First-principles data

We ran r2SCAN+rVV10 on Cl adsorbed on clean Pt(110), coverage 1.1 nm⁻² (surface area of 0.87 nm² per cell) (remark: from a provisional projection; its electronic state is in doubt; r2SCAN+rVV10's magnetism here may be an artefact) and found that its ICOHP(Cl-Pt), mean for added Cl bonded to 2 Pt is -2.30 eV and its mean ICOBI per Cl–Pt bond, added Cl with 2 Pt neighbors is 0.34.